Within r²SCAN+rVV10, W-doped anatase TiO2 (2 W on Ti sites and 1 Ti vacancy per 16 formula units) (energetically preferred among sampled configurations, mechanically free) (remark: this method missed its lab check; these methods wrongly put other TiO2 phases below rutile) is found to have an E_rel (rutile reference) of 30.2 meV per formula unit.
Within HSE06 on r²SCAN+rVV10 geometries, the 16-formula-unit anatase TiO2 cell containing 1 substitutional Dy_Ti and 1 interstitial H_i (energetically preferred among sampled configurations, mechanically free) (remark: the same calculation in r2SCAN+rVV10 missed its lab check; the rutile cell can't hold a distortion that may lower it; the frozen 4f shell biases this method; these methods wrongly put other TiO2 phases below rutile) is found to have an E_rel (rutile reference) of -83.0 meV per formula unit.
an α-PbO2-type TiO2 supercell (16 formula units) containing 1 Sb_Ti and 1 N_O substitutional defects (energetically preferred among sampled configurations, mechanically free) was studied in HSE06 on r²SCAN+rVV10 geometries (remark: the same calculation in r2SCAN+rVV10 missed its lab check; these methods wrongly put other TiO2 phases below rutile; the α-PbO2-type cell's phonons weren't tested), where its E_rel (rutile reference) equals -8.9 meV per formula unit.
TiO2:Zn,Sb (α-PbO2 type, 1 Zn_Ti + 2 Sb_Ti per 16 f.u.) (energetically preferred among sampled configurations, mechanically free) was studied in DFT-PBEsol (remark: the same calculation in r2SCAN+rVV10 missed its lab check; the rutile cell can't hold a distortion that may lower it; these methods wrongly put other TiO2 phases below rutile; the α-PbO2-type cell's phonons weren't tested), where its E_rel (rutile reference) equals -12.6 meV per formula unit.